Q: What does r²SCAN give for the Σ11 (110) twist grain boundary in fcc Al?
A: The smallest distance between two Al atoms is 2.61 angstrom.

Q: What does r²SCAN give for the Σ15 (5-12)[11-2] symmetric tilt grain boundary in CsCl-type RuAl?
A: The smallest distance between two Al atoms is 2.51 angstrom, the d_min(Al-Ru) is 2.41 angstrom and the smallest distance between two Ru atoms is 2.30 angstrom.

Task: estimate the r²SCAN result for the Σ31 (651)[-111] symmetric tilt grain boundary in CsCl-type IrAl.
Answer: smallest distance between two Al atoms 2.70 angstrom, d_min(Al-Ir) 2.42 angstrom and smallest distance between two Ir atoms 2.78 angstrom

Q: What does r²SCAN give for the Σ3 (0001) twin boundary in corundum Al2O3?
A: The smallest Al-Al interatomic spacing is 2.50 angstrom, the shortest Al–O separation is 1.83 angstrom and the smallest O-O interatomic spacing is 2.52 angstrom.

Task: estimate the r²SCAN result for the Σ13 (431)[-111] symmetric tilt grain boundary in CsCl-type RhAl.
Answer: smallest distance between two Al atoms 2.68 angstrom, d_min(Al-Rh) 2.38 angstrom and smallest distance between two Rh atoms 2.77 angstrom

Q: What does r²SCAN give for the Σ3 (112)[1-10] symmetric tilt grain boundary in CsCl-type NiAl?
A: The smallest distance between two Al atoms is 2.61 angstrom, the d_min(Al-Ni) is 2.43 angstrom and the smallest distance between two Ni atoms is 2.52 angstrom.